amorphous Ga27Ge16Te41Se16 was studied in r²SCAN+rVV10 (remark: a learned potential made the glass), where its material density equals 5.153 g/cm3, its Young's modulus equals 28.7 GPa, its ⟨CN⟩ equals 3.12, its mean bond length equals 2.619 Å and its E_form equals -0.251 eV/atom.
Within HSE06 hybrid DFT, amorphous Al55Si36La9 oxynitride with 19% N (remark: a learned potential made the glass) is found to have a computed Eg (with band tails) of 4.44 eV.
Within r²SCAN with HSE06's shift, Hf0.51Al0.29Zr0.2Ox glass (remark: a learned potential made the glass) is found to have a computed Tauc bandgap Eg of 5.37 eV and an index of refraction at 633 nm of 2.016.
Within r²SCAN+rVV10, Hf0.56Si0.15Zr0.15Al0.14Ox glass (remark: a learned potential made the glass) is found to have a material density of 7.080 g/cm3, a Young's modulus of 135 GPa, an average coordination number of the cations of 5.79, a mean bond length of 2.029 Å and an E_form of -3.52 eV/atom.
Within r²SCAN with HSE06's shift, Al0.54Si0.46Ox glass (remark: a learned potential made the glass) is found to have a computed Tauc bandgap Eg of 6.29 eV and an index of refraction at 633 nm of 1.581.
Within r2SCAN meta-GGA, amorphous Si70B30 oxynitride with 25% N (remark: a learned potential made the glass) is found to have a static dielectric constant ε0 of 4.47.
Within r²SCAN+rVV10, indium zinc tin oxide glass (In0.69Zn0.23Sn0.08O1.425) (remark: a learned potential made the glass) is found to have a material density of 6.589 g/cm3, a Young's modulus of 102 GPa, an average coordination number of the cations of 5.33, a mean bond length of 2.123 Å and an E_form of -1.72 eV/atom.
Within r2SCAN meta-GGA, titanium zirconium oxide glass (Zr/(Ti+Zr) = 0.36) (remark: a learned potential made the glass) is found to have a static dielectric constant ε0 of 28.4.
amorphous Si oxynitride with 77% N was studied in r2SCAN meta-GGA (remark: a learned potential made the glass), where its static dielectric constant ε0 equals 7.43.
Within HSE06 hybrid DFT, amorphous Al61Si39 oxynitride with 13% N (remark: a learned potential made the glass) is found to have a computed Eg (with band tails) of 4.75 eV.
Within r²SCAN with HSE06's shift, amorphous Si46Al36Mg18 oxide (remark: a learned potential made the glass) is found to have a computed Tauc bandgap Eg of 6.05 eV and an index of refraction at 633 nm of 1.582.
Si0.53Zr0.24Al0.23Ox glass was studied in r²SCAN+rVV10 (remark: a learned potential made the glass), where its material density equals 3.102 g/cm3, its Young's modulus equals 84.4 GPa, its average coordination number of the cations equals 4.52, its mean bond length equals 1.812 Å and its E_form equals -3.14 eV/atom.
Within r2SCAN meta-GGA, Si0.45Al0.42Hf0.13Ox glass (remark: a learned potential made the glass) is found to have a static dielectric constant ε0 of 6.80.
Within r²SCAN+rVV10, Ge–Te–Se glass (20 at.% Ge, 38 at.% Te and 42 at.% Se) (remark: a learned potential made the glass) is found to have a material density of 4.879 g/cm3, a Young's modulus of 17.5 GPa, a ⟨CN⟩ of 2.45 and an E_form of -0.0553 eV/atom.
Within r²SCAN+rVV10, Si-Al-Zr-O-N glass (cation ratio Si:Al:Zr = 69:20:11, N/(N+O) = 0.31) (remark: a learned potential made the glass) is found to have a material density of 3.071 g/cm3, a Young's modulus of 132 GPa, an average coordination number of the cations of 4.23, a mean bond length of 1.769 Å and an E_form of -2.41 eV/atom.
Si–Sb–Te glass (21 at.% Si, 13 at.% Sb and 66 at.% Te) was studied in r²SCAN with HSE06's shift (remark: a learned potential made the glass), where its index of refraction at 1550 nm equals 3.484.